DFT results

Within PBEsol+DMFT, Co substituting for Fe (site 1 of 4) in Fe7PtNi6 (P4/mmm) (14.3% Co) is found to have a highest long-lived on-site d-electron moment in the paramagnetic (PM) phase of 2.270 μB and a largest instantaneous d-electron local moment of 2.622 μB. A neutral O vacancy (site 3 of 3) in BaV2O6 (C2/m) (27-atom cell) was studied in PBEsol+DMFT, where its highest long-lived on-site d-electron moment in the paramagnetic (PM) phase equals 1.908 μB and its largest instantaneous d-electron local moment equals 2.248 μB. The (111) surface of MnSb2 (Pa-3) (7.5 Å film) was studied in PBEsol+DMFT, where its highest long-lived on-site d-electron moment in the paramagnetic (PM) phase equals 3.382 μB and its largest instantaneous d-electron local moment equals 3.556 μB. Within PBEsol+DMFT, the (110) surface of tetragonal Fe3Pt2Pd (No. 123) (d_slab = 7.6 Å) is found to have a highest long-lived on-site d-electron moment in the paramagnetic (PM) phase of 2.881 μB and a largest instantaneous d-electron local moment of 2.997 μB. Within PBEsol+DMFT, tetragonal Y2NbFeSi2 (No. 115) is found to have a highest long-lived on-site d-electron moment in the paramagnetic (PM) phase of 1.441 μB and a largest instantaneous d-electron local moment of 2.203 μB. monoclinic ZrTiAg (No. 8) was studied in PBEsol+DMFT, where its highest long-lived on-site d-electron moment in the paramagnetic (PM) phase equals 0.124 μB, its largest instantaneous d-electron local moment equals 1.663 μB and its quasi-particle mass in units of the bare band mass equals 1.112. cubic TiCo (No. 221) was studied in PBEsol+DMFT, where its highest long-lived on-site d-electron moment in the paramagnetic (PM) phase equals 0.420 μB and its largest instantaneous d-electron local moment equals 1.626 μB. Within PBEsol+DMFT, Fe_{Al} (11-fold site) in delta-Al3Ni2 (sublattice concentration 1/18) is found to have a highest long-lived on-site d-electron moment in the paramagnetic (PM) phase of 2.679 μB and a largest instantaneous d-electron local moment of 2.883 μB.